DFT results

According to PBEsol, SbSeO [No. 139] (keeping the BiSeO lattice) (remark: without LO-TO splitting) has a highest zone-center phonon of 352 cm⁻¹.
At the r2SCAN+D3(BJ) level, AgCsO2 [No. 15] shows a volume of 24 Å³ per atom.
According to HSE06, ZrTi2Pd3Zn6 [Imm2] has a calculated band gap of 0.0 eV.
At the r2SCAN+SOC level, ordered InP0.5Sb0.5 [No. 160] (under 1.5 GPa) shows a calculated band gap of 0.0 eV.